DFT results

Formula  Symmetry  Case  Functional  Remark  Result
rhombohedral CsPdF₆  R3̄m, #166  Ir at the Pd position, 1 out of 8  r²SCAN  -  density of states within about 0.4 eV of the Fermi level 0.648 states/eV per atom; spin polarisation near the Fermi level -35.11 %; net spin moment of the cell 3.193 μB; largest spin moment on one atom 1.369 μB
orthorhombic Si₃C  Cmcm, #63  -  vdW-DF3-opt1  -  density of states within about 0.4 eV of the Fermi level 0.117 states/eV per atom
tetragonal La₂NiIn₁₀  I4/mmm, #139  neutral missing La atom, supercell of 26 atoms  PBEsol  doubtful  density of states within about 0.4 eV of the Fermi level 0.340 states/eV per atom
orthorhombic Ni₁₀InSn₅  Immm, #71  -  HSE03  -  density of states within about 0.4 eV of the Fermi level 0.394 states/eV per atom
cubic CrIrGa₂  Fm3̄m, #225  Co at the Ir position, 1 out of 8  PBEsol  -  density of states within about 0.4 eV of the Fermi level 0.643 states/eV per atom; spin polarisation near the Fermi level -26.83 %; net spin moment of the cell 23.39 μB; largest spin moment on one atom 2.867 μB
monoclinic TiSnS₂Se₂  Cm, #8  -  HISS  -  density of states within about 0.4 eV of the Fermi level 0.031 states/eV per atom
cubic VFe₄Au  F4̄3m, #216  neutral vanadium-on-Fe antisite defect, supercell of 24 atoms  PBEsol  doubtful  density of states within about 0.4 eV of the Fermi level 0.776 states/eV per atom; spin polarisation near the Fermi level -8.51 %; net spin moment of the cell 21.44 μB; largest spin moment on one atom 1.984 μB
tetragonal Pt₂AuCu₉  P4/mmm, #123  -  optPBE-vdW  -  density of states within about 0.4 eV of the Fermi level 0.322 states/eV per atom
cubic MgPt₆Pd  Fm3̄m, #225  neutral missing Pt atom, supercell of 32 atoms  PBEsol  -  density of states within about 0.4 eV of the Fermi level 1.010 states/eV per atom
Fe3PtPd2  Cmmm  neutral Pd vacancy, 36-atom cell  r²SCAN  -  density of states within about 0.4 eV of the Fermi level 0.634 states/eV per atom; spin polarisation near the Fermi level -58.02 %; net spin moment of the cell 62.32 μB; largest spin moment on one atom 3.200 μB
orthorhombic Ti₃VN₄  Cmmm, #65  neutral missing vanadium atom, supercell of 32 atoms  PBEsol  -  density of states within about 0.4 eV of the Fermi level 0.435 states/eV per atom
tetragonal TaNb₂Rh₃  P4/mmm, #123  -  SCAN+rVV10  -  density of states within about 0.4 eV of the Fermi level 0.770 states/eV per atom
rhombohedral VTiCN  R3m, #160  -  optPBE-vdW  -  density of states within about 0.4 eV of the Fermi level 0.527 states/eV per atom
tetragonal PtNi₂CuAl₄  P4mm, #99  Zn at the Al position (next to 6 Al and 8 Ni), 1 out of 16  PBEsol  -  density of states within about 0.4 eV of the Fermi level 0.360 states/eV per atom
tetragonal YRu₂GeP  I4mm, #107  Cu at the Ru position, 1 out of 10  HSE06  -  density of states within about 0.4 eV of the Fermi level 0.300 states/eV per atom
Sc6N5  C2/m  neutral N vacancy (site 3 of 3), 33-atom cell  HISS  -  density of states within about 0.4 eV of the Fermi level 0.234 states/eV per atom
MgFeRhPt  F-43m  -  r²SCAN  -  density of states within about 0.4 eV of the Fermi level 0.669 states/eV per atom; spin polarisation near the Fermi level -62.23 %; largest spin moment on one atom 3.525 μB
L12 Pt3Ag  Pm-3m  Pb substituting for Ag, 25% Pb  TASK  -  density of states within about 0.4 eV of the Fermi level 0.804 states/eV per atom
monoclinic SrY₂Ni₄Ga₂  C2/m, #12  neutral missing Ni atom (8-fold site), supercell of 27 atoms  MS-PBEl  -  density of states within about 0.4 eV of the Fermi level 0.672 states/eV per atom
cubic DyAgCu₄  F4̄3m, #216  -  PBEsol+U  doubtful  density of states within about 0.4 eV of the Fermi level 0.998 states/eV per atom; spin polarisation near the Fermi level -52.23 %
rhombohedral Mg₄Au₂Zn  R3̄m, #166  -  HSE06  -  density of states within about 0.4 eV of the Fermi level 0.245 states/eV per atom
monoclinic Hf₃Rh₂NiInAl₂  Cm, #8  -  r²SCAN+SOC  -  density of states within about 0.4 eV of the Fermi level 0.444 states/eV per atom
tetragonal Ca₂HfPt₄Ga₃  P4̄m2, #115  neutral Hf interstitial, supercell of 30 atoms  HSE06  -  density of states within about 0.4 eV of the Fermi level 0.379 states/eV per atom
cubic TiFeCoGa  F4̄3m, #216  neutral Fe-on-Co antisite defect, supercell of 32 atoms  PBEsol  -  density of states within about 0.4 eV of the Fermi level 0.603 states/eV per atom
LaNiRuAl2  P4/nmm  -  PBEsol  -  density of states within about 0.4 eV of the Fermi level 0.714 states/eV per atom
triclinic Sr₃AuSn₃  P1̄, #2  neutral missing Sn atom (next to 2 Sn), supercell of 28 atoms  PBEsol  -  density of states within about 0.4 eV of the Fermi level 0.411 states/eV per atom
Ti6Ga2C  P4/mmm  W substituting for Ti (12-fold site), 1 in 24  PBEsol  -  density of states within about 0.4 eV of the Fermi level 0.982 states/eV per atom
tetragonal Y₂ZrN₃  I4/mmm, #139  neutral missing Zr atom, supercell of 30 atoms  HSE06  -  density of states within about 0.4 eV of the Fermi level 0.100 states/eV per atom
orthorhombic Hf₂B₃  Cmcm, #63  Al at the B position (site 3 of 3), 1 out of 30  BEEF-vdW  -  density of states within about 0.4 eV of the Fermi level 0.290 states/eV per atom
rhombohedral Hf₂Al₂Si₂C₅  R3m, #160  neutral Al-on-Hf antisite defect (6-fold site), supercell of 44 atoms  HSE06  -  density of states within about 0.4 eV of the Fermi level 0.095 states/eV per atom
Hf3NbAl2C2  P3m1  -  rMS-RPBEl  -  density of states within about 0.4 eV of the Fermi level 0.323 states/eV per atom
tetragonal BaLaAl₂O₆  P4/mmm, #123  -  r²SCAN  -  density of states within about 0.4 eV of the Fermi level 0.625 states/eV per atom